Q: What does PBEsol on r2SCAN geometries give for vacancy-mediated Zn diffusion in Mo3Al (Pm-3n) (substitutional on the Mo site, paired with V_Mo) (remark: not checked against measurements; an upper bound; activation energies built on it missed their lab check)?
A: The migration energy for three-dimensional diffusion is 3.43 eV and the highest saddle-point energy for solute jumps, relative to the most stable solute–vacancy pair is 1.81 eV.

Task: estimate the PBEsol ΔSCF on HSE06 geometries result for a Si atom (bonded to 4 O at 1.59 to 1.66 Å; 2.4 Å from the defect's centre; 3.1 Å into the amorphous SiO2 from the interface at the C face (000-1) of 4H-SiC) at an O vacancy (charge +1; spin moment 1 μB; 5.4 Å into the amorphous SiO2 from the interface at the C face (000-1) of 4H-SiC) in a stack of nitrided SiO2 layer on the basal faces of 4H-SiC (remark: atoms' shifts narrowly missed their lab check; one small model of the interface; the carrier is trapped on other atoms nearby; the frozen core made Si's shifts 12% too large in test molecules; includes this model's interface dipole).
Answer: Si 2p binding energy shift due to initial-state effects, relative to the line averaged over the 4H-SiC interior before the defect is introduced 1.01 eV and screening term in ΔEB(Si 2p), with the mean line inside the defect-free 4H-SiC taken as zero 1.45 eV

Q: What does PBEsol on HSE06 geometries give for Ga on P's site in zinc-blende GaP (F-43m) (charge +1, spin 3/2, about Td symmetry, nucleus: P with 4 Ga at 2.35 to 2.36 Å, 7.72 Å from the atom with the most spin, mean of 12 alike) (remark: the ground state is unsure; the isotropic part lacks core polarization; in a test radical the isotropic part was over 25% off the all-electron value)?
A: The isotropic component of the phosphorus-31 hyperfine tensor is 7.48 MHz and the ³¹P dipolar HFC A_dip (A∥ = A_iso + 2A_dip) is 2.19 MHz.

Task: estimate the LDA on r2SCAN+rVV10 geometries result for a ferroelectric Pca2_1 Hf0.5Zr0.5O2(001) film sandwiched between Ta-terminated TaN(111) electrodes under short-circuit conditions (8 cation planes thick, ordered alloy, rock-salt TaN strained to fit the film, abrupt single-domain model, polarization counted from cubic fluorite, with 1/2 O added and 1/2 H added for each outermost cation at its top interface, at the bottom electrode) (remark: the same calculation in r2SCAN+rVV10 missed its lab check; an electrode reconstructed; a band edge may be pinned at the Fermi level; includes any change in the interface's bonding).
Answer: change in electron barrier height on polarisation reversal (pointing away from the electrode minus towards it) -0.73 eV

Task: estimate the PBEsol on rescaled r2SCAN geometries result for cleavage fracture on (101) planes in SiO2 (P41212) (α-cristobalite structure, cut between atomic planes 0.43 Å apart, with O outermost on both sides) (remark: not checked against measurements).
Answer: ideal work of separation W_sep to create two unrelaxed surfaces 4.45 J m-2 and peak cohesive stress in unrelaxed cleavage, approximated by the stress at r2SCAN's peak-stress opening 35.3 GPa

Task: estimate the r2SCAN meta-GGA result for a Ge vacancy with added 4 H near the interface of pseudomorphic Si0.5Ge0.5 on Si(001) (located in Si0.5Ge0.5, interface 1 at a distance of 3.5 Å) (remark: one site in one model; shallow levels aren't counted).
Answer: stable charge from the valence band maximum to the conduction band minimum of Si0.5Ge0.5 0.00 e

Task: estimate the DD-r2SCAN result for a substitutional Zn atom paired with interstitial F in c-Si (most stable configuration of each charge state) (remark: the spin is unsure).
Answer: ΔV_rel (q = +1, EF = EV) 15.7 Å3, relaxation volume of the defect with charge +1, electron chemical potential at the CBM 13.0 Å3, formation energy shift per percent of tensile biaxial (001) strain, q = +1, at EF = EV -123 meV/%, minimum ∂E_form/∂ε over orientations, uniaxial tension along [110] with lateral relaxation, charge state +1, Fermi level at Ev -102 meV/% and max. dE_f/dε over orientations (uniaxial stress ∥ [110], tensile ε > 0, q = +1, EF = E_VBM) -13 meV/%

Q: What does r2SCAN meta-GGA give for Ca substituting for In in wurtzite InN?
A: The QTAIM charge of the Ca atom with the defect in the -1 charge state is 1.47 e.

Task: estimate the r2SCAN with semicore states result for an O atom (bonded to 1 In and 2 Ga at 1.89 to 2.02 Å) in amorphous oxide of In and Ga in the atomic ratio 1:2 (pristine, quenched model 7) (remark: such values missed their lab check; a learned potential made the glass).
Answer: electric quadrupole coupling constant C_Q of the O-17 nucleus 4.23 MHz

Task: estimate the DD-r2SCAN + one-dimensional multiphonon theory with HSE06 coupling result for Mg substituting for In in bixbyite In2O3 (Ia-3) (In site with O coordination number 6 and average bond distance 2.19 Å, supercell moment 2 μB for charge +1, 1 μB for charge 0) (remark: the same atoms are lower as another defect; the host also self-traps holes; from an extrapolated curve; near or past the s-wave limit, so it only shows fast capture; such values missed their lab check badly, and real capture can be far faster).
Answer: direct multiphonon-emission cross section for valence-band hole capture at 300 K, q = 0 3.7e-14 cm²

Task: estimate the optB86b-vdW on r2SCAN geometries result for In migration by the vacancy mechanism in TiN (Fm-3m) (on N's site, paired with a vacancy of N, rich limits set by the pure elements or spontaneous vacancies, ignoring other compounds) (remark: the same calculation in r2SCAN missed its lab check; an upper bound; diffusion in real samples may be far faster).
Answer: activation energy for diffusion including vacancy formation in the titanium-rich limit 3.04 eV and activation energy for diffusion including vacancy formation in the nitrogen-rich limit 5.55 eV

Task: estimate the DFT-LDA result for wurtzite-structure Al0.75Sc0.25N containing 4.17 at.% zinc and 4.17 at.% hafnium relative to total cations (stress-free, single Al32Sc12Hf2Zn2N48 special quasirandom structure, collective polarization reversal through the hexagonal-BN-like intermediate) (remark: not checked against measurements).
Answer: activation barrier for ferroelectric switching 63.7 meV per formula unit, E_reversed − E_initial (dopants fixed in place) 9.3 meV per formula unit and switched charge density along c divided by two (Ps) 112.2 μC/cm²

Task: estimate the HSE06 on r2SCAN geometries result for an O atom (bonded to 1 In and 2 Ga; 3.31 Å from the defect) at an O vacancy holding one H (charge +1; as H on metal; the missing O was bonded to 1 In, 1 Ga and 2 Zn; nearest metals Zn at 1.9 Å, Zn at 1.9 Å, In at 2.2 Å, Ga at 2.5 Å and Ga at 3.6 Å) in amorphous In-Ga-Zn oxide (In:Ga:Zn = 1:4:1) (remark: such values missed their lab check; a learned potential made the glass).
Answer: electric quadrupole coupling constant C_Q of the O-17 nucleus 5.30 MHz

Task: estimate the HSE06 ΔSCF result for a Si atom (bonded to 3 Si at 2.30 to 2.34 Å and 1 Ge at 2.37 Å; 4.1 Å from the defect's centre; 6.0 Å into the Si0.75Ge0.25 from the Si0.75Ge0.25/SiO2 interface at the channel's upper face) at C on Si's site with added H (charge -1; 3.0 Å into the Si0.75Ge0.25 from the Si0.75Ge0.25/SiO2 interface at the channel's upper face) in a stack of HfO2/SiO2 bilayer on (001)-oriented Si0.75Ge0.25 epitaxially strained to the Si lattice (remark: atoms' shifts narrowly missed their lab check; one small model of the interface; the alloy is an ordered stand-in; the frozen core made Si's shifts 12% too large in test molecules).
Answer: ΔBE (Si 2p, same atom, with defect minus without) -0.58 eV

Q: What does r2SCAN on HSE06 geometries give for antisite Si on the Hf sublattice paired with a Hf-site vacancy in zircon-type HfSiO4 (charge 0, spin 1, about C1 symmetry, nucleus: O with 1 Si at 1.70 Å and 1 Hf at 2.37 Å, with the most spin)?
A: The ¹⁷O CQ is -13.1 MHz and the net spin within the atom's Voronoi cell is 0.798 electrons.

Q: What does rev-vdW-DF2 give for the reaction Co(iPr-amd)2* + H* → Co(iPr-amd)* + HiPr-amd* on Co(0001) (HiPr-amd: N,N'-diisopropylacetamidine, iPr-amd: N,N'-diisopropylacetamidinate) (remark: DFT didn't follow the whole path)?
A: The Co-N separation at the saddle point for the dissociating bond is 3.71 Å, the total net Bader charge of the adsorbed species in the TS geometry is -0.52 e and the change in forward activation energy on including zero-point energy is -0.08 eV.